compound  space group  case  theory  MLIP-based SCPH anharmonicity σ at T = 300 K excluding zero-point fluctuations
Ag2Mg5Cd3I12Br6  P321  temperature: 300  PET-OMAD, anharmonic (SCPH), on a structure that the potential relaxed and DFT didn't  0.41